DFT results

## amorphous SiO₂ with 4.1 OH/nm², reaction O-[C3H9Si]* + RuCp2 → O-Ru(C5H5)* + [C3H9Si]C5H5 (RuCp2 = bis(cyclopentadienyl)ruthenium) at a full inhibitor layer of (dimethylamino)trimethylsilane (bound by SiMe3(NMe2) + H* → SiC3H9* + C2H7N; 2.8 per nm²), less one molecule per cell,, 1.45 nm² cell, gas at 10 Pa
transition-state theory on rev-vdW-DF2//r2SCAN+rVV10 results
remark: not checked against measurements; a higher saddle may lie on the way; an unconfirmed saddle; one patch of a glass that a learned potential made; the slab has a lower form; with estimated vibrations
log10 of the surface reaction rate constant relative to the adsorbed state, k in s⁻¹, T = 250 °C: -25.9

## amorphous Al₂O₃ with 7.2 OH/nm², reaction Ru(tmm)(CO)3 → Ru(tmm)(CO)2* + CO (Ru(tmm)(CO)3 = tricarbonyl(trimethylenemethane)ruthenium) at a full inhibitor layer of butylphosphonic acid (bound by BuPO3H2 + OH* → PC4H10O3* + H2O; 5.4 per nm²), less one molecule per cell,, 1.11 nm² cell, gas at 10 Pa
transition-state theory on optB88-vdW//r2SCAN+rVV10 results
remark: not checked against measurements; a structure isn't fully relaxed; from a constrained structure, not a true saddle; one patch of a glass that a learned potential made; other bonds change too; the reference layer relaxed to a lower form; the slab has a lower form; with estimated vibrations
log10 of the surface reaction rate constant relative to the adsorbed state, k in s⁻¹, T = 250 °C: -48.4

## clean C54-TiSi₂(001), reaction HfCl4 → HfCl3* + Cl* at a full inhibitor layer of ethanol (bound by EtOH → C2H5O* + H*; 5.1 per nm²), 1.57 nm² cell, gas at 10 Pa
transition-state theory on rev-vdW-DF2//r2SCAN+rVV10 results
remark: not checked against measurements; from a constrained structure, not a true saddle; the inhibitors move aside, over an unknown barrier; the slab has a lower form; the top may be a constrained point on the way into the layer; with estimated vibrations
log10 of the surface reaction rate constant relative to the adsorbed state, k in s⁻¹, T = 250 °C: 5.5

## amorphous HfO₂ with 6.7 OH/nm², reaction ZrCl4 → ZrCl3* + Cl*, 1.19 nm² cell, gas at 10 Pa
transition-state theory on HSE06-D3(BJ)//r2SCAN+rVV10 results
remark: r2SCAN+rVV10 missed its lab check on sticking probabilities; includes a surface proton's move; one patch of a glass that a learned potential made
log10 of the surface reaction rate constant relative to the adsorbed state, k in s⁻¹, T = 250 °C: 4.7

## hydroxylated m-ZrO₂(1̄11) with 4.5 bridging OH/nm², reaction [C4H8O]H* + HfCl4 → [C4H8O]HfCl3* + HCl at a full inhibitor layer of butanal (bound by butanal + H* → C4H9O*; 3.0 per nm²), less one molecule per cell,, 1.33 nm² cell, gas at 10 Pa
transition-state theory on HSE06-D3(BJ)//r2SCAN+rVV10 results
remark: not checked against measurements; an unconfirmed saddle; with estimated vibrations
log10 of the surface reaction rate constant relative to the adsorbed state, k in s⁻¹, T = 250 °C: -12.7

## disordered RuO2 layer on Ru(0001), with 3.8 OH per nm² (a model of ruthenium's native oxide), reaction [C2H3O2]* + Ru(tmm)(CO)3 → [C2H3O2]Ru(tmm)(CO)2* + CO (Ru(tmm)(CO)3 = tricarbonyl(trimethylenemethane)ruthenium) at a full inhibitor layer of acetic acid (bound by AcOH + OH* → C2H3O2* + H2O; 3.8 per nm²), less one molecule per cell,, 1.57 nm² cell, gas at 10 Pa
transition-state theory on rev-vdW-DF2//r2SCAN+rVV10 results
remark: not checked against measurements; an unconfirmed saddle; its electronic state is in doubt; one patch of a glass that a learned potential made; the reference layer relaxed to a lower form; with estimated vibrations
log10 of the surface reaction rate constant relative to the adsorbed state, k in s⁻¹, T = 250 °C: -7.8

## bare Mo(110) surface, reaction SiMe(NMe2)3 → C7H20N3Si* + H* (by C-H scission; SiMe(NMe2)3 = tris(dimethylamino)(methyl)silane), 1.12 nm² cell, gas at 10 Pa
transition-state theory on optB88-vdW//r2SCAN+rVV10 results
remark: r2SCAN+rVV10 missed its lab check on sticking probabilities; with estimated vibrations
log10 of the surface reaction rate constant relative to the adsorbed state, k in s⁻¹, T = 250 °C: 9.7

## a-Si₃N₄ surface bearing 4.3 NH₂ groups and 4.3 NH groups per nm², reaction N-H* + Ru(EtCp)(dmpd) → N-Ru(dmpd)* + EtCpH (Ru(EtCp)(dmpd) = (2,4-dimethylpentadienyl)(ethylcyclopentadienyl)ruthenium) at a full inhibitor layer of acetylacetone (enol) (bound by Hacac + NH2* → C5H7O2* + NH3; 3.4 per nm²), less one molecule per cell,, 1.16 nm² cell, gas at 10 Pa
transition-state theory on optB88-vdW//r2SCAN+rVV10 results
remark: not checked against measurements; a spectator ligand has slipped on or left its metal; crowded by its periodic images; its edge-sharing tetrahedra may be unusually reactive; one patch of a glass that a learned potential made; the slab has a lower form; with estimated vibrations
log10 of the surface reaction rate constant relative to the adsorbed state, k in s⁻¹, T = 250 °C: -19.1

## H-terminated Si(100)-(2×1), one H per surface dimer atom, reaction Si-H* + HfCp(NMe2)3 → Si-NMe2* + HfH(C5H5)(NMe2)2 (HfCp(NMe2)3 = (cyclopentadienyl)tris(dimethylamido)hafnium), 1.18 nm² cell, gas at 10 Pa
transition-state theory on rev-vdW-DF2//r2SCAN+rVV10 results
remark: this method missed its lab check on sticking probabilities; a lower path may exist; with estimated vibrations
log10 of the surface reaction rate constant relative to the adsorbed state, k in s⁻¹, T = 250 °C: 1.9

## amorphous MoO₃ with 4.1 OH/nm² (model of the native oxide on Mo), reaction [C2H5O]* + Hf(NMe2)4 → NMe2* + [C2H5O]Hf(NMe2)3 (Hf(NMe2)4 = tetrakis(dimethylamido)hafnium) at a full inhibitor layer of ethanol (bound by EtOH + OH* → C2H5O* + H2O; 3.4 per nm²), less one molecule per cell,, 1.46 nm² cell, gas at 10 Pa
transition-state theory on HSE06-D3(BJ)//r2SCAN+rVV10 results
remark: not checked against measurements; a higher saddle may lie on the way; a structure isn't fully relaxed; from a constrained structure, not a true saddle; its electronic state is in doubt; one patch of a glass that a learned potential made; with estimated vibrations
log10 of the surface reaction rate constant relative to the adsorbed state, k in s⁻¹, T = 250 °C: 5.9

## bare Ru(0001) surface, reaction [C4H9S]* + Ru(cymene)(chd) → [C4H9S]Ru(cymene)* + chd (Ru(cymene)(chd) = (1,3-cyclohexadiene)(p-cymene)ruthenium) at a full inhibitor layer of butanethiol (bound by BuSH → C4H9S* + ½ H2; 5.7 per nm²), less one molecule per cell,, 1.57 nm² cell, gas at 10 Pa
transition-state theory on optB88-vdW//r2SCAN+rVV10 results
remark: not checked against measurements; from a constrained structure, not a true saddle; its electronic state is in doubt; with estimated vibrations
log10 of the surface reaction rate constant relative to the adsorbed state, k in s⁻¹, T = 250 °C: -33.5

## clean CoSi₂(111) surface with Si-Co-Si trilayer termination, reaction BuSH → C4H8* + HS* + H* (in which further bonds part too; BuSH = butanethiol), 1.10 nm² cell, gas at 10 Pa
transition-state theory on rev-vdW-DF2//r2SCAN+rVV10 results
remark: this method missed its lab check on sticking probabilities; a structure isn't fully relaxed; with estimated vibrations
log10 of the surface reaction rate constant relative to the adsorbed state, k in s⁻¹, T = 250 °C: 4.2